We ran DFT (r2SCAN) on ordered In₀.₈₇₅Ga₀.₁₂₅P₀.₆₂₅Sb₀.₃₇₅ in R3m (+1.5% biaxial strain in the (0001) plane, other dimensions held) and found that its strain-induced change in total energy is 5.366 meV atom⁻¹ and its average in-plane stress (tensile positive) is 1.949 GPa.
When BaFe₂Se₄ in I4/m (+1.5% biaxial strain in the (001) plane) is calculated with DFT (LDA) (remark: not the ground state; doubtful), the strain-induced change in total energy is 3.665 meV atom⁻¹ and the average in-plane stress (tensile positive) is 1.467 GPa.